compound & system & theory & remark & ²⁵Mg isotropic hyperfine coupling constant [MHz] & ²⁵Mg axial hyperfine parameter b (A∥ = a + 2b) [MHz] \\
\hline
rock-salt MgO & nitrogen–nitrogen defect pair ($\mathrm{N_{O}}$–$\mathrm{N_{O}}$), charge -1, spin 1/2, about D2h symmetry, nucleus: Mg with 2 N at 2.09 to 2.10 Å and 4 O at 2.11 to 2.16 Å, 2.09 Å from the atom with the most spin, mean of 2 alike & DD-PBE0 on HSE06 geometries & the isotropic part lacks core polarization & 12.0 & -0.86 \\